Calculated properties

HSE06 run on N dangling bond (back-bonded to two Si atoms) with added F near the Si2N2O/Si(001) interface, distance from interface 2 into the amorphous Si2N2O: 3.2 Å (remark: one site in one model; the site was built around H, so may be tight; a lower structure may be missing; not checked against measurements) finished: F binding energy (positive if bound) relative to interstitial F 3.3 Å into amorphous Si2N2O, Fermi level at the VBM of Si = 0.67 eV, F binding energy, EF at the center of the Si band gap, reference interstitial F 3.3 Å into amorphous Si2N2O, positive when bound = -0.45 eV, E_bind(F) referenced to F interstitial 3.3 Å deep in a-Si2N2O, EF = EC of Si, positive for binding = -1.58 eV